Simulation summary

Task: estimate the r2SCAN meta-GGA result for Y3RuGa3Ge2(10-10) [P-62m, No. 189] (6.0 Å thick film).
Answer: γ_surf 1.28 J/m2

Q: What does DFT (PBEsol) give for the (001) surface of Mg2PdSn2 [I41/amd] (9.8 Å film)?
A: The γ_surf is 0.79 J/m2.